First-principles data

Calculations on NaSn2S (R-3m) with r2SCAN with spin-orbit coupling yield an E_inv (r2SCAN, negative for inverted bands) of -0.16 eV.